Rb2NaHoF6 (#87), antisite sodium on the rubidium sublattice, in the growth regime where the defect forms most readily | r2SCAN with HSE06 band edges | defect formation energy at the valence band maximum (q = +1) -1.27 eV | defect formation energy at the valence band maximum (q = 0) 0.85 eV | defect formation energy at the valence band maximum (q = -1) 9.42 eV | defect formation energy at the valence band maximum (q = -2) 18.45 eV
MnAl0.25Mg0.75Ge (#129), disordered solid solution | r2SCAN meta-GGA | alloy mixing energy E_mix 25.2 meV per atom | interaction parameter Ω 0.402 eV per shared site | total spin moment per atom 0.00 Bohr magnetons per atom | D_calc 4.94 g/cm^3 | excess volume relative to Vegard's law 1.5 %
AsTeSe (#12) | HSE06 hybrid DFT | calculated Eg (1L) 1.39 eV
Cu2CdGeSe4 (Pmn21), F on Se's site, site 4b at 0.23 0.85 0.86, in the growth that favours it most | r2SCAN with HSE06 band edges | formation energy (EF = Eg/2) 1.30 eV
tetragonal double perovskite Sr2GaSbO6(100) surface, terminated by 2 O, with Sr2GaSbO2 beneath, from the bulk band edges | HSE06 hybrid DFT | valence band maximum below the vacuum level 7.79 eV
CdZn3S4 (#215), aluminum dopant on a zinc site | DD-RSH-CAM | (+/0) CTL above the VBM 3.57 eV | (+/0) CTL below the CBM 0.03 eV
Ni2TiO4(100) surface (#227), terminated by a half-occupied layer of Ni2O4, with Ti beneath, from the bulk band edges | r2SCAN+U | electron affinity χ 4.10 eV
(Ga0.375Al0.625)2O3 (#12), disordered solid solution | r2SCAN meta-GGA | formation energy per atom -2.83 eV atom⁻¹
luzonite-type InGa3P4 (P-43m), In on Ga's site, in the growth that favours it most | r2SCAN with HSE06 band edges | defect formation energy at the valence band maximum (q = 0) 0.05 eV
Li4UO5 (#87), nitrogen dopant on an oxygen site, 2b site (0, 0, 0.5), under growth conditions most favorable to the defect | r2SCAN with HSE06 band edges | defect formation energy at the valence band maximum (q = +1) 2.32 eV | defect formation energy at the valence band maximum (q = 0) 3.37 eV | defect formation energy at the valence band maximum (q = -1) 5.03 eV
MnFeSi(11-21) surface (#189), terminated by 2 Si, with 2 Mn beneath and, on the other side, Si-terminated, with Fe beneath | r2SCAN meta-GGA | mean E_surf 1.95 J/m2 | mean surface stress (fxx + fyy)/2 (tension positive) 1.0 N/m
CaZn2 (#194), Si as a dilute alloying solute | r2SCAN meta-GGA (remark: it replaces Zn; with a chemical potential of -0.34 eV for the replaced atom) | ΔH_sol (elemental solute reference) -0.60 eV
ZnNi(CN)4(100) surface (#132), terminated by a half-occupied layer of Zn, with 2 N beneath | r2SCAN meta-GGA | mean in-plane tensile surface stress -0.4 N/m
TaV4B6 (Cmmm), (001) surface, ending in V2B4 over TaV2B2 | r2SCAN meta-GGA | electron work function 4.64 eV
c-In2O3, carbon–fluorine defect pair (C_O–F_O) | PBE0 (remark: C_O–F_O(+7) may not be converged; C_O(+6) may not be converged) | association energy (energy cost of separating the pair) for C_O^{6+} + F_O^{+} ⇌ (C_O–F_O)^{7+} -1.83 eV
BaPtTaO6(0001) surface (#149), terminated by a half-occupied layer of Ba, with 3 O beneath | r2SCAN meta-GGA | outward shift δz of outer Ba atoms with respect to mid-slab -0.47 Å